DFT results

ordered Zr0.5Ti0.5S2 (P2/m, No. 10), +1.5% biaxial strain in the (100) plane
functional: MACE-MPA-0+D3(BJ) (machine-learned potential)
atomic volume: 21.1 Å³ per atom

Mg4LaZn (Pmma, No. 51)
functional: r2SCAN
near-Fermi-level density of states (DOS, window half-width ≈ 0.4 eV): 0.493 states/eV per atom

BaLuCuS2Te (Cmcm)
functional: PET-OMAD-S (machine-learned potential)
atomic volume: 25.6 Å³ per atom

Ag7Ni3 (C2/m, No. 12)
functional: EAM (force field)
atomic volume: 15.5 Å³ per atom

ordered In0.75Ga0.25Te0.5S0.5 (F222, No. 22)
functional: WC
remark: doubtful: the k-mesh, or the interpolation on it, may be too coarse
atomic volume: 27.5 Å³ per atom

GeI3 (R-3, No. 148)
functional: HSE06+D3
theoretical smallest direct gap: 3.006 eV
direction-averaged hole mass m_h (harmonic mean): 1.440 mₑ

Ta2W4C3N3 (P3m1)
functional: HSE06
formation energy from the elements: -0.42 eV atom⁻¹

NpCuSbO (P4/nmm, No. 129)
functional: r2SCAN
theoretical E_gap: 0.00 eV

Hg2Cd4S3Se3 (P3m1, No. 156), +0.8% biaxial strain in the (0001) plane
functional: HSE06
theoretical E_gap: 0.97 eV

HgF (I4/mmm), at 1 GPa
functional: HSE06+D3
lowest zone-centre optic mode frequency (negative when imaginary): 38.81 1/cm

Pb3CdS4 (P4/mmm)
functional: PET-MAD-S 1.6 (machine-learned potential)
atomic volume: 25.3 Å³ per atom

Rh5Co7 (P3m1, No. 156)
functional: MACE-MPA-0 (machine-learned potential)
formation energy from the elements: 0.06 eV atom⁻¹